Computed values

crystal	space group	case	functional	remark	result	experiment
GaAlO3	Cm	-	GGA-PBEsol	-	cell volume per atom 10.0 Å3/atom	-
wurtzite magnesium telluride	-	neutral hydrogen interstitial defect (H$_\text{i}$), 36-atom cell	GGA-PBEsol	-	calculated widest band gap in the vicinity of the Fermi level 2.416 eV; calculated ε(lowest unoccupied) − ε(highest occupied) 0.000 eV	undoped MgTe (β, wurtzite, P63mc): band gap 3.49 eV (direct)
(100)-oriented Ag1 Cu1 In4 surface	I422	13.5 Å film	GGA-PBEsol	-	average nearest-neighbor distance 2.737 Å; height difference between the highest and lowest nuclei in the film 12.29 Å; smallest interatomic separation 2.671 Å	-
Al5 Cu1 Ir1 Ni2 Pt1	Cm	-	WC	-	average DOS within approximately ±0.4 eV of the Fermi level 0.346 states/eV per atom	-
(100)-oriented As2 Ba3 La1 surface	Immm	4.7 Å film	GGA-PBEsol	-	WF 2.27 eV	-
ordered Sn$_{0.5}$Ge$_{0.5}$O$_{2}$	P2$_{1}$/c	-	GGA-PBEsol	-	cell volume per atom 9.9 Å3/atom	-
Ba1 Fe2 S4	P6$_{3}$	cobalt-on-iron substitution (CoFe), 1 in 8	GGA-PBE	-	total spin moment m$_{s}$ of the cell 1 μB; highest spin moment of any atom 2.692 μB	-
Nb1 O8 Sc1 Si2	I$\bar{4}$m2	-	PBE0	-	calculated band gap 5.36 eV	-
(0001)-oriented 4H-silver surface	P6$_{3}$/mmc	16.5 Å film	SCC-DFTB (tight binding)	-	average DOS within approximately ±0.2 eV of the Fermi level 0.343 states/eV per atom	-
C1 Li1	Immm	neutral hydrogen interstitial defect (H$_\text{i}$), under -1.2% of biaxial strain in the (001) plane, 32-atom cell	GGA-PBE	-	total spin moment m$_{s}$ of the cell 0.999 μB; highest spin moment of any atom 0.135 μB	-
(001)-oriented monoclinic hafnium oxide surface	-	5.2 Å film	HSE	-	electron affinity χ 2.31 eV	HfO2 (phase not stated): electron affinity 2.7 eV
(11$\bar{2}$0)-oriented C1 O1 Sc2 surface	P$\bar{6}$m2	5.7 Å film	MACE-MPA-0 (machine-learned potential)	-	γ$_{surf}$ 1.37 J m⁻²	-
magnesium metasilicate	C2/m	-	LDA	-	average electron effective mass 0.39 m₀	-
As2 Cd2 Eu1	P$\bar{3}$m1	barium-on-europium substitution (BaEu), 1 in 6	GGA-PBEsol	-	average DOS within approximately ±0.4 eV of the Fermi level 0.504 states/eV per atom; spin polarisation near the Fermi level 73.54 %; total spin moment m$_{s}$ of the cell 34.83 μB; highest spin moment of any atom 6.789 μB	-
Co2NiSi6	I4/mmm	(100) surface, 5.6 Å film	r2SCAN+rVV10	doubtful: the cells may differ in a second way, such as a distortion that only some of them made, so their differences needn't come from the stated change	WF 4.92 eV	-
ordered Hf$_{0.5}$Zr$_{0.5}$C	Pmmn	neutral vacancy on the zirconium sublattice (VZr), 32-atom cell	GGA-PBE	-	average DOS within approximately ±0.4 eV of the Fermi level 0.258 states/eV per atom	-
Hf1 Pt3 S3 Se5	Pm	-	LDA	doubtful: the gap is so narrow that the bands may be inverted	average electron effective mass 0.42 m₀	-
Ge5 Pb1 Si3 Sn1	P1	-	GGA-PBEsol	-	ΔE$_{f}$ 0.10 eV atom⁻¹	-
Pb2 Pd1	I4/mcm	silver-on-palladium substitution (AgPd), 1 in 8	MACE-MPA-0 (machine-learned potential)	-	substitution energy 0.72 eV	-
Ta2GeSi3	Amm2	(010) surface, 9.3 Å film	GGA-PBEsol	-	average nearest-neighbor distance 2.638 Å; height difference between the highest and lowest nuclei in the film 7.424 Å; smallest interatomic separation 2.588 Å	-
(11$\bar{2}$0)-oriented zinc silicon phosphide surface	R3m	5.7 Å film	GGA-PBEsol	-	calculated band gap 0.00 eV	bulk ZnSiP2 (chalcopyrite, I-42d): band gap 2.05 eV (single crystal, 298 K, approximate value)
MgZnSSe	Pmm2	As substituting for Se, 12.5% As	GGA-PBE	-	calculated widest band gap in the vicinity of the Fermi level 1.088 eV; calculated ε(lowest unoccupied) − ε(highest occupied) 0.410 eV	-
(110)-oriented anatase titanium dioxide surface	-	6.7 Å film	MACE-MPA-0 (machine-learned potential)	-	γ$_{surf}$ 1.17 J m⁻²	TiO2 (anatase, I41/amd): mean surface energy 0.7 J/m²
ScCo6InN2	P4/mmm	-	GGA-PBEsol	-	average DOS within approximately ±0.4 eV of the Fermi level 0.748 states/eV per atom; spin polarisation near the Fermi level -25.40 %; highest spin moment of any atom 0.909 μB	-
rock-salt AgCl	Fm-3m	(001) surface, 11.2 Å film	GGA-PBE	-	electron affinity χ 4.51 eV	AgCl (Fm-3m): electron affinity 3 eV
(010)-oriented orthorhombic calcium chloride surface	Pnnm	9.6 Å film	GGA-PBEsol	-	valence band maximum below the vacuum level 7.81 eV	-
(010)-oriented ordered Ta$_{0.5}$Nb$_{0.5}$As$_{0.5}$P$_{0.5}$ surface	Imm2	6.8 Å film	LDA	-	WF 4.94 eV	-
ordered Ge$_{0.2}$Si$_{0.8}$	Cm	neutral lithium interstitial defect (Li$_\text{i}$), 30-atom cell	LDA	-	calculated widest band gap in the vicinity of the Fermi level 0.467 eV; calculated ε(lowest unoccupied) − ε(highest occupied) 0.000 eV	Ge0.2Si0.8 (alloy, amorphous): optical gap 1.62 eV (film, hydrogenated (a-Si1-xGex:H), glow discharge)
Mo1 S2 Se2 Ta1	P3m1	-	LDA	doubtful	average DOS within approximately ±0.4 eV of the Fermi level 0.357 states/eV per atom	-
ordered Si$_{0.875}$Ge$_{0.125}$	P$\bar{4}$3m	-	WC	-	cell volume per atom 20.7 Å3/atom	-
C1 Si7	R3m	hydrogen-on-carbon substitution (HC), 1 in 4	PW91	doubtful: the average over energy may be far from the value at the Fermi level itself, and can even change the other way	average DOS within approximately ±0.4 eV of the Fermi level 0.076 states/eV per atom	-
Al3InN4	Pm-3m	-	PET-MAD-S 1.6 (machine-learned potential)	-	ΔE$_{f}$ -0.87 eV atom⁻¹	-